We ran LDA on Cr2AsTe6 (P-31m, no. 162) and found that its atomic volume is 24.3 Å³/atom.